DFT results

We ran r2SCAN+rVV10 on the band of the rock of CH3 bonded to Si (mixed with the antisymmetric Si-C stretch of CH3 bonded to Si; the 3rd highest in wavenumber of 3 such; one mode per cell) at the reacting site after the step O-H* + SiMe3(NC4H8) → O-SiMe2(NC4H8)* + CH4 on a-SiO2 terminated by OH at an areal density of 4.1 nm⁻² (1.5 nm² supercell) (remark: not checked against measurements; one small patch, and a learned potential made the glass; the product may have lower forms) and found that its absolute IR intensity A per cell (E-field perpendicular to the surface) is 0.0 km/mol.